compound; symmetry; theory; result
CaSnI; R-3m; r²SCAN+rVV10; "shortest Sn–Sn distance 2.88 Å; shortest Ca–I distance 3.12 Å"
hilgardite-3A (Ca2B5O9Cl·H2O); -; r²SCAN; "shortest H–O distance 0.96 Å; shortest B–O distance 1.35 Å; shortest H–Cl distance 2.25 Å; shortest Ca–O distance 2.36 Å"
Cs2(NH3)H2; Cm; r²SCAN; "shortest N–H distance 1.02 Å; shortest H–H distance 1.88 Å; shortest Cs–H distance 3.05 Å"
C16H15ClN2OS; P-1; r²SCAN+rVV10; shortest C–Cl distance 1.74 Å
ScHfCu2Ge2; P3m1; r²SCAN; "shortest Cu–Ge distance 2.44 Å; shortest Hf–Cu distance 2.69 Å; shortest Sc–Cu distance 2.73 Å"
K3DyAs2S8; C2/c; r²SCAN+rVV10; "shortest As–S distance 2.13 Å; shortest Dy–S distance 2.76 Å; shortest K–S distance 3.12 Å"
Ba3Al2; Cmmm; r²SCAN; "shortest Al–Al distance 2.66 Å; shortest Ba–Al distance 3.58 Å"
HfCr4Al; F-43m; r²SCAN; "shortest Cr–Cr distance 2.52 Å; shortest Cr–Al distance 2.97 Å; shortest Hf–Cr distance 2.97 Å"
D022 VAl3; -; r²SCAN; "shortest Al–Al distance 2.65 Å; shortest V–Al distance 2.65 Å"
CaSnBi; Cmcm; r²SCAN+rVV10; "shortest Sn–Sn distance 3.19 Å; shortest Ca–Bi distance 3.22 Å"
Cs2RbVF6; R-3m; r²SCAN+U; "shortest V–F distance 1.95 Å; shortest Rb–F distance 2.67 Å; shortest Cs–F distance 3.27 Å"
Mg5PdAu4; P4/mmm; r²SCAN; "shortest Mg–Pd distance 2.75 Å; shortest Mg–Au distance 2.82 Å"
BaHfRuO6; P312; r²SCAN; "shortest Ru–O distance 1.92 Å; shortest Hf–O distance 2.07 Å; shortest Ba–O distance 2.71 Å"
MgAu2Zn4; R-3m; r²SCAN; "shortest Au–Zn distance 2.56 Å; shortest Mg–Zn distance 2.73 Å"
Sc6Al2CO; Fm-3m; r²SCAN; "shortest Sc–C distance 2.21 Å; shortest Sc–O distance 2.23 Å; shortest Sc–Al distance 3.14 Å"
Ca5Rh2Sn; I4/mcm; r²SCAN; "shortest Rh–Rh distance 2.62 Å; shortest Ca–Rh distance 2.94 Å; shortest Ca–Sn distance 3.34 Å"
CsUI6; R-3; r²SCAN+U; "shortest U–I distance 2.94 Å; shortest Cs–I distance 4.14 Å"
Ba2SbSe3; Immm; r²SCAN+rVV10; "shortest Sb–Se distance 2.68 Å; shortest Ba–Se distance 3.23 Å"
RhSnS4; P2/m; r²SCAN+rVV10; "shortest Rh–S distance 2.34 Å; shortest Sn–S distance 2.53 Å"
La6IrPd5; Immm; r²SCAN; "shortest La–Ir distance 3.08 Å; shortest La–Pd distance 3.09 Å"
Ca2Pd2Au15; R-3m; r²SCAN; "shortest Au–Au distance 2.75 Å; shortest Pd–Pd distance 2.77 Å; shortest Ca–Pd distance 3.20 Å"
KTl2VF6; P21/c; r²SCAN+U; "shortest V–F distance 1.93 Å; shortest K–F distance 2.56 Å; shortest Tl–F distance 2.71 Å"
Na2Cd2IrO6; C2/m; r²SCAN; "shortest Ir–O distance 1.94 Å; shortest Cd–O distance 2.28 Å; shortest Na–O distance 2.36 Å"
Zr2CuAs3; P-4m2; r²SCAN; "shortest Cu–As distance 2.62 Å; shortest Zr–As distance 2.73 Å"